TaVC2 [No. 123], B_C defect (next to 4 Ta and 2 V), 1 in 16 by PBEsol (remark: doubtful) -> substitutional energy 0.4 eV